Fe3Pt2Ni (P4/mmm)
functional: GGA-PBEsol
bulk modulus: 226 GPa

NbCuIn2 (P4/mmm), Ti_Nb, 1 in 8
functional: optPBE-vdW
density of states within about 0.4 eV of the Fermi level: 0.350 states/eV per atom

AuInCr4S8 (F-43m), neutral Va_S (next to 3 Cr and 1 In), 28-atom cell, from the pure elements
functional: GGA-PBEsol
formation energy: 2.38 eV

Fe3Co3Ni (Fmm2)
functional: r²SCAN
lattice constant a: 3.512 Å
lattice constant b: 3.513 Å
lattice constant c: 25.50 Å
density: 8.509 g/cm³
mean distance to the nearest neighbour: 2.474 Å
mean distance from Ni to its 12 nearest neighbours: 2.496 Å

Ta2Nb3Ru (Cmmm), (010) surface, 13.6 Å film
functional: r²SCAN
density of states within about 0.2 eV of the Fermi level: 0.816 states/eV per atom

zinc diarsenide (ZnAs2) (P43212), (001) surface, 14.5 Å film
functional: GGA-PBEsol
surface energy: 0.43 J/m²

TaRh2Ga(110) surface (P4/mmm), 6.1 Å film
functional: vdW-DF2
calculated band gap: 0.00 eV

α-diiron trioxide(11-20) surface, 9.4 Å film
functional: rigid-ion Morse (force field)
surface energy: 3.74 J/m²
expt.: Fe2O3 (haematite, R-3c): mean surface energy 1.357 J/m² (surface free energy in vacuo)

CaMn6As4 (P-6m2)
functional: BEEF-vdW
remark: not the ground state
density of states within about 0.4 eV of the Fermi level: 0.714 states/eV per atom
spin polarisation near the Fermi level: -1.87 %
largest spin moment on one atom: 3.058 μB

SnB2O3F2 (P31m), sheet, 2 layers
functional: rVV10
remark: doubtful
work function: 10.40 eV

La2CoAlO6 (R-3)
functional: EV93
mean electron effective mass: 1.36 electron masses

Fe2Si3 (P-3m1), neutral Si vacancy (11-fold site), 30-atom cell, Si-rich
functional: GGA-PBEsol
formation energy: 2.96 eV

Ca2SnTe3(010) surface (Immm), 9.5 Å film
functional: HSE
calculated smallest direct gap: 1.834 eV

Mo3ReS7Te (Pm), neutral Va_S (site 2 of 7), 24-atom cell, from the pure elements
functional: r²SCAN
remark: doubtful: it includes the strain energy of another functional's geometry
formation energy: 3.30 eV

TaWMo3 (I4mm), Nb_W, 1 in 5
functional: HSE
density of states within about 0.4 eV of the Fermi level: 0.318 states/eV per atom

L12 YTl3, neutral Va_Y, 32-atom cell
functional: r²SCAN
density of states within about 0.4 eV of the Fermi level: 0.525 states/eV per atom